DFT results

tellurium-doped Si3Ge (P-4m2) containing 3.8×10²⁰ cm⁻³ of substitutional Te_Ge (3.12% of that sublattice), ordered alloy, periodic dopants in charge state q = 0, undoped lattice parameters from r2SCAN, w/o SOC | DFT-r2SCAN (remark: the same calculation in HSE06 missed its lab check) | theoretical host band gap change from the same number of free electrons alone (jellium countercharge, no dopant atoms) -0.001 eV